DFT results

With SCAN, we obtain for HfVS2Te2 (space group P-6m2) (fixed HfMoS2Te2 cell) a density of states within about 0.2 eV of the Fermi energy of 0.366 states/eV per atom, a spin polarization near the Fermi level of -14.10 % and a maximum site-projected spin moment of 1.349 μB.